First-principles data

[r2SCAN] W diffusion along the Σ5 (001) twist grain boundary in fcc Rh (remark: this method missed its lab check): energy of substitutional W relative to the lowest-energy W configuration there = 0.00 eV, substitutional tungsten–rhodium vacancy pair energy relative to the most stable tungsten state there = 1.34 eV, relative energy of the W interstitial or interstitialcy, referenced to the most stable W state there = 1.79 eV